First-principles data

## NiLaO<sub>3</sub> [R-3c], interchange of one La atom and one Ni atom, charge: 0
r2SCAN+U results
formation energy of a close antisite pair: 4.97 eV

## Zr<sub>4</sub>ScN<sub>5</sub> [I4/m], interchange of one Sc atom and one Zr atom, charge: 0
DFT-r2SCAN results
formation energy of a close antisite pair: 0.06 eV

## In<sub>7</sub>Pt<sub>3</sub> [Im-3m], interchange of one In atom and one Pt atom, charge: 0
DFT-r2SCAN results
formation energy of a close antisite pair: 2.43 eV

## X2-YSO, interchange of one Si atom and one Y atom, charge: 0
DFT-r2SCAN results
formation energy of a close antisite pair: 4.61 eV

## stibnite antimony sulfide [Pnma], interchange of one S atom and one Sb atom, charge: 0
r2SCAN+rVV10 results
formation energy of a close antisite pair: 2.40 eV

## forsterite (magnesium orthosilicate) [Pnma], interchange of one Mg atom and one Si atom, charge: 0
DFT-r2SCAN results
formation energy of a close antisite pair: 3.75 eV

## V<sub>3</sub>GeC [Cmcm], interchange of one Ge atom and one V atom, charge: 0
DFT-r2SCAN results
formation energy of a close antisite pair: 4.71 eV

## BiSbTe<sub>3</sub> [P2/m], interchange of one Bi atom and one Sb atom, charge: 0
r2SCAN+rVV10 results
formation energy of a close antisite pair: -0.01 eV

## yttrium scandate [Ibca], interchange of one Sc atom and one Y atom, charge: 0
DFT-r2SCAN results
formation energy of a close antisite pair: -0.08 eV

## 3R-calcium disilicide [R-3m], interchange of one Ca atom and one Si atom, charge: 0
DFT-r2SCAN results
remark: ends as another defect, in which an exchanged atom lies far from the site that it was given
formation energy of a close antisite pair: 4.35 eV

## chalcopyrite copper indium telluride, interchange of one Cu atom and one In atom, charge: 0
r2SCAN+rVV10 results
formation energy of a close antisite pair: 0.72 eV

## GdNbO4 [C2/c], Gd and Nb on each other's sites, charge: 0
DFT-r2SCAN results
formation energy of a close antisite pair: 2.79 eV